1. rhombohedral Rb4CrPtF12 [#166]: hybrid DFT (HSE06) calculated electronic band gap 0.00 eV
2. GeSi3O8 [Cmmm]: DFT-PBEsol calculated electronic band gap 3.85 eV